RuTi [Pm-3m], Fe migration by the vacancy mechanism, on Ti's site, paired with a vacancy of Ti by DFT (r2SCAN) (remark: not checked against measurements) → impurity–vacancy binding energy (positive if attractive) -0.14 eV
germanium-I, substitutional Ir, charge -1, no free-carrier scattering, 1e20 defects/cm³ by PBEsol (partly with r²SCAN force constants) + T-matrix and Boltzmann transport (remark: the same calculation in r2SCAN missed its lab check on dopants that give free carriers; rough, as its electronic state depends on the k-points; the host's gap nearly or wholly closes in this functional; the force constants are rough; sensitive to a small gap between the defect's levels) → ⟨τph-def⁻¹⟩ at 0.5 THz (mass difference only) 0.042 ns⁻¹, ⟨τph-def⁻¹⟩ at 1 THz (mass difference only) 1.1 ns⁻¹, ⟨τph-def⁻¹⟩ at 1.5 THz (mass difference only) 30 ns⁻¹, ⟨τph-def⁻¹⟩ at 2 THz (mass difference only) 41 ns⁻¹, ⟨τph-def⁻¹⟩ at 3 THz (mass difference only) 20 ns⁻¹, ⟨τph-def⁻¹⟩ at 4 THz (mass difference only) 15 ns⁻¹
trigonal tungsten hemicarbide [P-31m, trigonal], vacancy-mediated migration of Os, on W's site, paired with a vacancy of W by optB86b-vdW on r²SCAN geometries (remark: not checked against measurements; activation energies built on it missed their lab check) → energy barrier for migration parallel to [001] 2.81 eV, upper bound on the migration barrier for three-dimensional diffusion 3.09 eV, E_saddle,max (solute hops) − E_min (solute–vacancy pair) 2.47 eV
fcc Rh Σ5(001) twist GB with Zn solute, substituting for Rh, 1.38 solute atoms per nm² by PBEsol + Landauer transport (remark: the same calculation in r2SCAN missed its lab check on pure metals' clean boundaries; may not be converged) → change in specific resistance relative to the clean grain boundary 0.035 fΩ m², specific resistance 0.456 fΩ m², average reflection probability R 51.9 %, Landauer conductance per unit cross-sectional area 1.138 ×10¹⁵ S/m²
B3-type AlN with cation-site occupancies of 4.17% Sr and 4.17% Hf, stress-free, one quasi-random Al44Sr2Hf2N48 cell by r²SCAN+rVV10 (remark: not checked against measurements) → a 4.435 Å
zinc-blende AlAs [F-43m], C on As's site next to a vacancy of As, charge 0, Cs symmetry, local vibrational mode: the 3rd highest of 11 found about its light atoms, mainly a stretch of Al-C by PBEsol at r²SCAN's lattice (remark: the defect has a further local mode, which wasn't calculated) → harmonic wavenumber for a supercell of 64 lattice sites with single-k-point sampling 572 cm-1
SiHCl3* dissociation into SiCl3* and H* on Si-terminated TaSi2(10-12) with 17.7 preadsorbed Ta atoms per nm², 1.53 nm² cell by harmonic transition-state theory on r²SCAN+rVV10//rev-vdW-DF2 (remark: the same calculation in rev-vdW-DF2 missed its lab check on clean surfaces' barriers; the layer has a lower arrangement that the search missed; the surface itself rearranges; the path may rise further; only an estimate, as no saddle converged; may be too fast, as any rise to the separated fragments isn't counted) → log10 of the reactive uptake coefficient per gas-surface collision at T = 300 °C 0.0
gas-phase reaction between Si(CH3)4 and SiCl2 yielding the insertion product CH3Si(CH3)2SiCl2CH3 by ωB97M-V//ωB97X-D3(BJ) → Eckart κ(T) for the highest transition state at T = 100 °C 1.1, Eckart κ(T) for the highest transition state at T = 200 °C 1.1, Eckart κ(T) for the highest transition state at T = 300 °C 1, Eckart κ(T) for the highest transition state at T = 400 °C 1
pyridine adsorbed on bare Si(111), with adatoms and rest atoms (2×2), coverage 0.65 per nm², intact by ωB97M-V//r²SCAN+rVV10 (remark: the same calculation in r2SCAN+rVV10 missed its lab check) → energy of adsorption, negative when adsorption is favorable -1.66 eV
trimethylsilylated α-cristobalite SiO2(101) (2.4 OSiMe3/nm², 2.4 OH/nm²), C atom (in COS; bonded to O and S, and to C of the surface) of reacted COS (turned into C2H3OS (with CH3 from the slab, on Si)), coverage 0.61 per nm² by HSE06 ΔSCF on r²SCAN+rVV10 geometries (remark: not checked against measurements; one of several forms of this termination; other products may be lower; less sure, as electrons probably drifted into a level that the hole pulls down) → BE(C 1s) − BE(C 1s of C bonded to O and S in gaseous COS) -2.83 eV
aminated monoclinic HfO2(001), with 3.8 bridging NH2 and 3.8 bridging OH per nm², after adding 3.8 HF per nm², one impact of a neutral 25 eV Ar atom, incident along the normal, on a line that passes 0.12 Å from F 0.3 Å above the top and 1.94 Å from Hf 0.8 Å below the top, slab at 0 K, depths below the host's highest atom, negative above it by r²SCAN molecular dynamics (remark: the total energy wasn't well conserved; one trajectory, not a mean) → substrate kinetic energy Ek at 70 fs 8.01 eV, substrate kinetic energy Ek at 110.5 fs 9.12 eV, substrate kinetic energy Ek at 160 fs 8.10 eV, substrate kinetic energy Ek at 184 fs 10.68 eV, substrate kinetic energy Ek at 206.5 fs 10.22 eV, substrate kinetic energy Ek at 251.5 fs 8.19 eV
Bi_5 cluster on the clean RuO2(110) surface, lowest form found, unreacted with the surface by r²SCAN+rVV10 (remark: this method missed its lab check; the slab's magnetism may be an artefact) → energy released per atom when isolated adatoms aggregate into the cluster (positive if exothermic) 0.44 eV, detachment energy of one atom to an isolated adatom 0.39 eV, cluster binding energy per atom with respect to atoms in vacuum (> 0 if bound) 2.89 eV, fragmentation energy into adsorbed clusters of 3 and 2 atoms 0.07 eV